Simulation summary

Task: estimate the DD-r²SCANH with spin-orbit coupling result for NbScCa₂O₆ (R3).
Answer: DD-r²SCANH direct–fundamental gap difference Eg,dir − Eg 0.08 eV

Task: estimate the DD-r²SCANH with spin-orbit coupling result for CsNbWO6 (Cc).
Answer: DD-r²SCANH direct–fundamental gap difference Eg,dir − Eg 0.22 eV

Q: What does DD-r²SCANH with spin-orbit coupling give for cubic TaKO₃?
A: The DD-r²SCANH direct–fundamental gap difference Eg,dir − Eg is 0.57 eV.

Q: What does DD-r²SCANH with spin-orbit coupling give for CaTeCl₆ (R3̄)?
A: The DD-r²SCANH direct–fundamental gap difference Eg,dir − Eg is 0.05 eV.